{"compound": "MgCu2-type HfMo2", "method": "HSE", "remark": "not checked against measurements", "product ρλ of resistivity and mean free path (constant mean free path) [×10⁻¹⁶ Ω m²]": 12.9}
{"compound": "a free-standing (101) film of 5 cation layers cut from tetragonal (P42/nmc) HfO2", "system": "indexed on a 3.6 × 3.6 × 5.2 Å cell, with 4 HF taken up on each face per 45 Å² cell", "method": "one-shot HSE06 on r2SCAN+rVV10 orbitals and geometries", "remark": "this method missed its lab check; it may have no barrier to the lower form; sensitive to the arrangement of H; only metastable; the k-mesh can miss a band edge", "ionisation energy (from the bulk band edge, face with the higher vacuum level) [eV]": 7.37, "ionisation energy (from the bulk band edge, face with the lower vacuum level) [eV]": 7.31}
{"compound": "GeSi3", "space_group": "P-4m2", "system": "Pt on Ge's site, an ordered alloy, with the pure elements as reservoirs", "method": "r2SCAN with HSE06 band edges", "remark": "not checked against measurements", "formation energy with Fermi level in mid gap [eV]": 0.17, "most stable charge with Fermi level in mid gap [e]": 0.00}
{"compound": "indium gallium zinc oxide InGaZnO4", "space_group": "P2/m", "system": "Ga self-interstitial, Ga and Zn ordered in rows, charge +2, spin 1/2, about Cs symmetry, nucleus: In with 4 O at 2.07 to 2.12 Å, 2 Ga at 2.47 to 2.92 Å and 2 Zn at 2.89 Å, part of the defect and with the most spin", "method": "HSE", "remark": "this charge is never the stable one; the isotropic part lacks core polarization", "principal ¹¹⁵In hyperfine value (smallest in size) [MHz]": 3575, "principal ¹¹⁵In hyperfine value (middle in size) [MHz]": 3576, "principal ¹¹⁵In hyperfine value (largest in size) [MHz]": 3821}
{"compound": "the gas-phase dissociation InMe2(OMe)⁻ → InMe(OMe) + CH3⁻", "method": "ωB97M-V//ωB97X-D3(BJ)", "remark": "not checked against measurements", "dissociation energy at 0 K [eV]": 3.11}
{"compound": "polar Pca2₁ Hf0.75Zr0.25O2 containing Sr on 3.12% of cation sites together with compensating O-site vacancies on 1.56% of O sites", "system": "cell and ions relaxed to zero stress, single Hf23Zr8SrO63 SQS cell", "method": "HSE", "remark": "not checked against measurements", "lattice constant a [Å]": 5.263, "lattice constant b [Å]": 5.046, "lattice constant c [Å]": 5.091}
{"compound": "Si-Si oxidation by H2O2(aq) at SiHF-Si (edge of H-passivated Si10 cage, Si(100) cluster model)", "system": "microsolvated by 3 additional H2O, c(etchant) = 1 mol/L, oxidation in multiple steps", "method": "ωB97M-V/SMD//B3LYP-D4", "remark": "this method missed its lab check", "Gibbs energy of the reactant complex relative to the separated reactants (25 °C) [kJ/mol]": 24.0, "Gibbs energy of the intermediate relative to the separated reactants (adduct, 25 °C) [kJ/mol]": 41.9, "Gibbs energy of the second transition state relative to the separated reactants (Si-O forms, Si-Si breaks, O-O breaks and 2 H transfers, 25 °C) [kJ/mol]": 87.9, "Gibbs energy of the product complex relative to the separated reactants (25 °C) [kJ/mol]": -474.8}
{"compound": "yttrium rhodium silicide Y3Rh2Si3", "space_group": "Cmcm", "system": "r2SCAN-relaxed structure, a < b < c", "method": "r2SCAN+SOC + Boltzmann transport with a constant relaxation time", "remark": "the same calculation in r2SCAN missed its lab check on Hall coefficients for a constant mean free path; the mean Hall coefficient's sign depends on the scattering that is assumed", "ordinary weak-field Hall coefficient at 295 K (negative if electron-like) (field along a) [×10⁻¹⁰ m³/C]": 3.44, "ordinary weak-field Hall coefficient at 295 K (negative if electron-like) (field along b) [×10⁻¹⁰ m³/C]": 0.812, "ordinary weak-field Hall coefficient at 295 K (negative if electron-like) (field along c) [×10⁻¹⁰ m³/C]": 4.78, "ordinary weak-field Hall coefficient at 295 K (negative if electron-like) (averaged over directions) [×10⁻¹⁰ m³/C]": 3.01}